Within DFT-r2SCAN, Zr2NiPtCu2In2 (P-4m2) is found to have a quadrupole coupling size (Ni) of 0.925 MHz, a highest NQR line (Ni) of 0.462 MHz, a field gradient Vzz (In) of -1.34 ×10²¹ V/m², a field gradient's asymmetry (In) of 0.89, a quadrupole coupling size (In) of 25.1 MHz and a highest NQR line (In) of 3.90 MHz.

Within DFT-r2SCAN, CoSc2 (I4/mcm, No. 140) is found to have a quadrupole coupling size (Co) of 54.8 MHz and a highest NQR line (Co) of 11.7 MHz.

Within DFT-r2SCAN, Ta2BaAs2 (I4/mmm, No. 139) is found to have a quadrupole coupling size (Ta) of 1531 MHz, a highest NQR line (Ta) of 328 MHz, a field gradient Vzz (As) of 1.35 ×10²¹ V/m², a field gradient's asymmetry (As) of 0.00, a quadrupole coupling size (As) of 10.1 MHz and a highest NQR line (As) of 5.06 MHz.

Ti3CuLa2Sr2O12 (P4/mmm, No. 123) was studied in r2SCAN+U, where its quadrupole coupling size (La) equals 9.69 MHz, its highest NQR line (La) equals 2.08 MHz, its field gradient Vzz (Cu) equals -8.44 ×10²¹ V/m², its field gradient's asymmetry (Cu) equals 0.00, its quadrupole coupling size (Cu) equals 44.9 MHz and its highest NQR line (Cu) equals 22.4 MHz.

Within r2SCAN+rVV10, HgCs2Cl2F2 (I4/mmm, No. 139) is found to have a quadrupole coupling size (Cl) of 28.2 MHz, a highest NQR line (Cl) of 14.1 MHz, a field gradient Vzz (F) of 8.25 ×10²¹ V/m² and a field gradient's asymmetry (F) of 0.14.

Ta2RuRh (I4/mmm) was studied in DFT-r2SCAN, where its quadrupole coupling size (Ru) equals 11.7 MHz, its highest NQR line (Ru) equals 3.52 MHz, its field gradient Vzz (Rh) equals 3.47 ×10²¹ V/m² and its field gradient's asymmetry (Rh) equals 0.00.

AlZn2CaSi (I-4m2, No. 119) was studied in DFT-r2SCAN, where its quadrupole coupling size (Zn) equals 12.5 MHz, its highest NQR line (Zn) equals 3.56 MHz, its field gradient Vzz (Al) equals -2.74 ×10²¹ V/m², its field gradient's asymmetry (Al) equals 0.00, its quadrupole coupling size (Al) equals 9.72 MHz and its highest NQR line (Al) equals 2.92 MHz.

Within DFT-r2SCAN, ZnCuBaP2 (C2/m, No. 12) is found to have a quadrupole coupling size (Cu) of 14.6 MHz, a highest NQR line (Cu) of 7.31 MHz, a field gradient Vzz (Zn) of 4.04 ×10²¹ V/m², a field gradient's asymmetry (Zn) of 0.35, a quadrupole coupling size (Zn) of 11.9 MHz and a highest NQR line (Zn) of 3.49 MHz.

PdAgTeO6 (P-31c, No. 163) was studied in DFT-r2SCAN, where its quadrupole coupling size (O) equals 9.13 MHz and its highest NQR line (O) equals 2.72 MHz.

C7H4ClFO (P21/c, No. 14) was studied in r2SCAN+rVV10, where its quadrupole coupling size (Cl) equals 57.2 MHz, its highest NQR line (Cl) equals 28.9 MHz, its field gradient Vzz (F) equals 26.9 ×10²¹ V/m² and its field gradient's asymmetry (F) equals 0.23.

CsAs4F13 (I-4) was studied in DFT-r2SCAN, where its quadrupole coupling size (As) equals 203 MHz and its highest NQR line (As) equals 102 MHz.

Within r2SCAN+U, MgCrVP2O8F2 (P-1, No. 2) is found to have a quadrupole coupling size (Cr) of 17.6 MHz, a highest NQR line (Cr) of 8.83 MHz, a field gradient Vzz (V) of -3.53 ×10²¹ V/m², a field gradient's asymmetry (V) of 0.87, a quadrupole coupling size (V) of 4.44 MHz and a highest NQR line (V) of 0.874 MHz.